Simulation summary

YAgTe2 (P-421m), (001) surface | DFT-r2SCAN (remark: on (001), next to Ag, Te and Y) | DFT-r2SCAN reaction barrier for H2 dissociation from the adsorbed molecular precursor 1.66 eV | r2SCAN activation energy for H2 dissociation from the gas phase 1.532 eV | r2SCAN final-state (FS) energy of H2 split into neighbouring adsorbates 1.39 eV | TS energy for H2 bond scission calculated with the r2SCAN meta-GGA 1.53 eV
NaNdW2O8 (I-4), (112) surface | DFT-r2SCAN (remark: on the second side of (112), next to Nd and O) | DFT-r2SCAN reaction barrier for H2 dissociation from the adsorbed molecular precursor 0.97 eV | r2SCAN activation energy for H2 dissociation from the gas phase 0.788 eV | TS energy for H2 bond scission calculated with the r2SCAN meta-GGA 0.79 eV
orthorhombic MnNi5(1 3 1) surface (Cmmm) | DFT-r2SCAN (remark: on (131), next to Ni) | DFT-r2SCAN reaction barrier for H2 dissociation from the adsorbed molecular precursor 0.04 eV | TS energy for H2 bond scission calculated with the r2SCAN meta-GGA -0.29 eV
orthorhombic ZrCuSi(2 1 0) surface (Pnma) | DFT-r2SCAN (remark: on (210), next to Cu and Zr) | DFT-r2SCAN reaction barrier for H2 dissociation from the adsorbed molecular precursor 0.36 eV | r2SCAN final-state (FS) energy of H2 split into neighbouring adsorbates -0.86 eV | TS energy for H2 bond scission calculated with the r2SCAN meta-GGA 0.00 eV